Computed values

Compound	Case	Method	Remark	ΔEa vs Pd self-diffusion, vacancy hop (barrier difference − binding) [eV]
Ru on Pd's site in amorphous Pd80Si20	mean over sites	PBEsol on r2SCAN geometries	the same calculation in r2SCAN missed its lab check; a learned potential made the glass; the electronic state varies in some hops; other atoms move most in some hops; some hops don't start from their lowest state; some hops differ from the host atom's; only 2 sites gave a value; sites were chosen for an easy hop of the host's atom	0.12